Computed values

Q: What does r2SCAN+rVV10 give for Tl4O3 (P21/m)?
A: The ⟨q_Bader⟩(Tl) is 0.85 e and the ⟨q_Bader⟩(O) is -1.14 e.

Task: estimate the r²SCAN result for ZnBa3ON2 (P4/mmm).
Answer: magnitude of the O quadrupole coupling constant 1.43 MHz, position of the highest-frequency peak in the oxygen NQR spectrum 0.430 MHz, principal component of the electric field gradient at the nitrogen site 2.75 ×10²¹ V/m², N-site field-gradient asymmetry parameter 0.00, magnitude of the N quadrupole coupling constant 1.36 MHz and position of the highest-frequency peak in the nitrogen NQR spectrum 1.02 MHz

Q: What does r2SCAN+rVV10 shifted to the HSE06 gap give for Cs2MgGeBr6 (Fm-3m)?
A: The direct-transition absorption onset at α = 10 × 10⁴ cm⁻¹ is 3.67 eV, the direct optical absorption coefficient α at λ = 589 nm is 0.00 per μm and the limiting efficiency of a 0.5-micrometre-thick solar cell based on the direct absorption spectrum is 0.9 %.

Q: What does r2SCAN+rVV10 shifted to the HSE06 gap give for Tm2NdRb3Te6 (C2/m) (remark: 4f levels left out)?
A: The computed absorption edge offset above Eg is 0.90 eV, the direct-transition absorption onset at α = 10 × 10⁴ cm⁻¹ is 2.94 eV, the direct optical absorption coefficient α at λ = 589 nm is 0.00 per μm and the limiting efficiency of a 0.5-micrometre-thick solar cell based on the direct absorption spectrum is 4.4 %.